Ta2Co3NiSi4 (P-4m2) | vdW-DF-cx | net spin moment: 0.1 Bohr magnetons per atom
Ti5MoFe6 (Immm) | MVS (remark: doubtful) | net spin moment: 0.4 Bohr magnetons per atom
SmAsO4 (I41/a) | DFT-PBEsol | net spin moment: 0.8 Bohr magnetons per atom
BaMoAsO6 (P-31c) | DFT (LDA) | net spin moment: 0.0 Bohr magnetons per atom
VSn3Se8 (P-3m1), biaxially strained by -2.25% in the (0001) plane, cell otherwise fixed | DFT (LDA) | net spin moment: 0.1 Bohr magnetons per atom
FeCu12In3 (P4/mmm), uniaxially strained by +1.5% along [100] | DFT-PBEsol | net spin moment: 0.2 Bohr magnetons per atom
Ta2Fe3Ni4 (C2/m) | DFT-r2SCAN | net spin moment: 0.9 Bohr magnetons per atom
Co13Ir3 (P4/mmm) | DFT-r2SCAN | net spin moment: 1.8 Bohr magnetons per atom
DyCuPb (P63mc) | HSE12 (remark: doubtful: the cell isn't fully relaxed) | net spin moment: 1.6 Bohr magnetons per atom
Ni3Fe (Pmmn), (001) in-plane biaxial strain of -1% | DFT-PBEsol | net spin moment: 1.1 Bohr magnetons per atom [lab value: unstrained Ni3Fe (Cu3Au type, Pm-3m): saturation moment per atom = 1.2 μB (0 K, ordered state)]
Ta3FeCo7Sn (R3m), under an applied pressure of 12 GPa | DFT-PBEsol | net spin moment: 0.3 Bohr magnetons per atom
FePd (Pm-3m) | SCAN (remark: not the ground state) | net spin moment: 1.8 Bohr magnetons per atom [lab value: FePd (disordered fcc, Fm-3m): saturation moment per atom = 1.5 μB (298 K, atomically disordered)]
Li2BaCrO4 (I-42m), ++−− spin pattern | MN15-L | net spin moment: 0.0 Bohr magnetons per atom
MnGeO2 (Cmc21), (010) in-plane biaxial strain of +1% | rev-vdW-DF2 | net spin moment: 0.0 Bohr magnetons per atom
UIr2Si2 (I4/mmm) | AM05+SOC | net spin moment: 0.0 Bohr magnetons per atom
Ti3Se4 (C2/m), under an applied pressure of 6 GPa | DFT-HSE06 (remark: doubtful: a missing or small moment may come from starting with too little spin, or none) | net spin moment: 0.0 Bohr magnetons per atom